Compound & System & Method & Remark & Result \\
\hline
solid Pd(C11H21N2)2 (C11H21N2 has SMILES CC(=CC(C)=NC(C)C)[N-]C(C)C) & molecular crystal, space group P$\bar{1}$, Z = 2 in the primitive cell & rev-vdW-DF2 & this method missed its lab check on differences between like compounds; this functional's sublimation energies depend on the pseudopotentials & sublimation energy at 0 K without ZPE 141.2 kJ mol⁻¹; enthalpy of sublimation at 298 K, estimated as the static sublimation energy minus 2RT 136.2 kJ mol⁻¹; ΔE (crystal → unrelaxed gas-phase molecules) 144.6 kJ mol⁻¹; molecular relaxation energy (gas-phase minimum minus isolated molecule at its crystal geometry) -3.4 kJ mol⁻¹ \\
Ru(C$_{3}$H$_{9}$O$_{3}$P)$_{4}$H$_{2}$ crystal (C$_{3}$H$_{9}$O$_{3}$P: SMILES COP(OC)OC) & molecular crystal, space group P$\bar{1}$, Z = 6 in the primitive cell & r²SCAN+rVV10//rev-vdW-DF2 & the same calculation in rev-vdW-DF2 missed its lab check on differences between like compounds & sublimation energy at 0 K without ZPE 164.9 kJ mol⁻¹; enthalpy of sublimation at 298 K, estimated as the static sublimation energy minus 2RT 159.9 kJ mol⁻¹ \\
sublimation Na3(C7H18NSi)3(s) → Na3(C7H18NSi)3(g) (C7H18NSi has SMILES CC(C)(C)[N-][Si](C)(C)C) & molecular crystal in P$\bar{1}$ with Z = 2 in the primitive cell, ordered approximant of a disordered structure & r²SCAN+rVV10//rev-vdW-DF2 & the same calculation in rev-vdW-DF2 missed its lab check on differences between like compounds & sublimation energy at 0 K without ZPE 174.6 kJ mol⁻¹; enthalpy of sublimation at 298 K, estimated as the static sublimation energy minus 2RT 169.6 kJ mol⁻¹ \\
solid Tb(C5Me5)2(allyl) & molecular crystal, space group I$\bar{4}$, Z = 4 in the primitive cell & r²SCAN+rVV10//rev-vdW-DF2 & the same calculation in rev-vdW-DF2 missed its lab check on differences between like compounds & sublimation energy at 0 K without ZPE 134.6 kJ mol⁻¹; enthalpy of sublimation at 298 K, estimated as the static sublimation energy minus 2RT 129.6 kJ mol⁻¹ \\
solid Bi(C3HF6O)3(py)2 (C3HF6O has SMILES [O-]C(C(F)(F)F)C(F)(F)F) & molecular crystal, P32, Z = 3 (primitive cell) & r²SCAN-D4//rev-vdW-DF2 & the same calculation in rev-vdW-DF2 missed its lab check on differences between like compounds & sublimation energy at 0 K without ZPE 155.0 kJ mol⁻¹; ΔH$_{subl}$ at T = 298 K 149.5 kJ mol⁻¹; D4 contribution to ΔE$_{sub}$ (static) 84.1 kJ mol⁻¹ \\
solid CoGa2(C5H10O2)2(tBu)4 (C5H10O2 has SMILES CC(C)(C[O-])C[O-]) & molecular crystal, space group P-1, 3 formula units per primitive cell, an ordered model of a disordered crystal & r²SCAN-D4//rev-vdW-DF2 & the same calculation in rev-vdW-DF2 missed its lab check on differences between like compounds & sublimation energy at 0 K without ZPE 129.8 kJ mol⁻¹; enthalpy of sublimation at 298 K, estimated as the static sublimation energy minus 2RT 124.8 kJ mol⁻¹; D4 contribution to ΔE$_{sub}$ (static) 98.7 kJ mol⁻¹ \\
solid Sr(C13H25N2)2 (C13H25N2 has SMILES CC(=CC(C)=NC(C)(C)C)[N-]C(C)(C)C) & molecular crystal, space group P21/c, Z = 4 in the primitive cell & rev-vdW-DF2 & this method missed its lab check on differences between like compounds; this functional's sublimation energies depend on the pseudopotentials & sublimation energy at 0 K without ZPE 149.8 kJ mol⁻¹; enthalpy of sublimation at 298 K, estimated as the static sublimation energy minus 2RT 144.9 kJ mol⁻¹; ΔE (crystal → unrelaxed gas-phase molecules) 157.8 kJ mol⁻¹; molecular relaxation energy (gas-phase minimum minus isolated molecule at its crystal geometry) -8.0 kJ mol⁻¹ \\
solid Gd(C9H19N2)(C5Me5)2 (C9H19N2 has SMILES CCC(=NC(C)C)[N-]C(C)C) & molecular solid, space group: P21/c, formula units per primitive cell: 4, packing: hypothetical, from the Y analog & r²SCAN-D4//rev-vdW-DF2 & the same calculation in rev-vdW-DF2 missed its lab check on differences between like compounds & sublimation energy at 0 K without ZPE 131.0 kJ mol⁻¹; enthalpy of sublimation at 298 K, estimated as the static sublimation energy minus 2RT 126.0 kJ mol⁻¹; D4 contribution to ΔE$_{sub}$ (static) 93.0 kJ mol⁻¹ \\
solid TiZr(C5H11NO2)3(C3H7O)2 (C5H11NO2 has SMILES CN(CC[O-])CC[O-], C3H7O has SMILES CCC[O-]) & molecular crystal, space group C2/c, 4 formula units per primitive cell, an ordered model of a disordered crystal & r²SCAN+rVV10//rev-vdW-DF2 & the same calculation in rev-vdW-DF2 missed its lab check on differences between like compounds & sublimation energy at 0 K without ZPE 186.7 kJ mol⁻¹; enthalpy of sublimation at 298 K, estimated as the static sublimation energy minus 2RT 181.8 kJ mol⁻¹ \\
solid Cr(C17H23)2 (C17H23 has SMILES CC(C)(C)c1c[c-](C(C)(C)C)c2ccccc12) & molecular crystal, space group P21/c, Z = 4 in the primitive cell & PBE0-D4//rev-vdW-DF2 & the same calculation in rev-vdW-DF2 missed its lab check on differences between like compounds & sublimation energy at 0 K without ZPE 136.5 kJ mol⁻¹; enthalpy of sublimation at 298 K, estimated as the static sublimation energy minus 2RT 131.6 kJ mol⁻¹; D4 contribution to ΔE$_{sub}$ (static) 164.5 kJ mol⁻¹ \\
solid Fe(C12H20P)2 (C12H20P has SMILES CCc1[p-]c(CC)c(CC)c1CC) & molecular crystal, space group C2/c, Z = 4 in the primitive cell & r²SCAN-D4//rev-vdW-DF2 & the same calculation in rev-vdW-DF2 missed its lab check on differences between like compounds & sublimation energy at 0 K without ZPE 131.1 kJ mol⁻¹; enthalpy of sublimation at 298 K, estimated as the static sublimation energy minus 2RT 126.2 kJ mol⁻¹; D4 contribution to ΔE$_{sub}$ (static) 94.0 kJ mol⁻¹ \\
the sublimation Ti2(dmap)2(OiPr)6(s) → Ti2(dmap)2(OiPr)6(g) & molecular crystal, space group P-1, 2 formula units per primitive cell, hypothetical packing copied from the Zr analogue, an ordered model of a disordered crystal & r²SCAN-D4//rev-vdW-DF2 & the same calculation in rev-vdW-DF2 missed its lab check on differences between like compounds; the molecule's bonding changes as it leaves the crystal & sublimation energy at 0 K without ZPE 119.8 kJ mol⁻¹; enthalpy of sublimation at 298 K, estimated as the static sublimation energy minus 2RT 114.9 kJ mol⁻¹; D4 contribution to ΔE$_{sub}$ (static) 108.5 kJ mol⁻¹ \\